Computed values

monoclinic Al3In9P2Sb10 (space group Cm, monoclinic) by N12-SX (remark: doubtful: it includes the strain energy of another functional's geometry) -> mixing energy relative to In6PSb5 and Al6PSb5 in the Pmm2 structure 0.263 meV/atom